* Hf$_2$ZrAu$_3$Ag$_3$Zn$_3$ [Imm2, no. 44]: DFT-PBEsol density of states within about 0.4 eV of the Fermi level 0.387 states/eV per atom, highest zone-centre vibration of the computed cell 190.7 cm⁻¹, energy of mixing from HfAuAgZn and ZrAuAgZn in the F-43m structure -0.423 meV/atom
* V3SnC2 [P63/mmc]: MS0 density of states within about 0.4 eV of the Fermi level 0.750 states/eV per atom